DFT results

crystal  space group  method  result
Ca2Cu3AgGe4  P-4m2, No. 115  r2SCAN  interband ε2 at 0.5 eV 56; interband ε2 at 0.75 eV 33; interband ε2 at 1 eV 24; interband ε2 at 1.25 eV 26; interband ε2 at 1.5 eV 20; interband ε2 at 2 eV 7.6
PoF4  I41/amd, No. 141  r2SCAN shifted to the HSE06 gap + SOC  n(E ⊥ c) at 589 nm 1.91; refractive index n in the crystallographic c direction at λ = 589 nm 1.86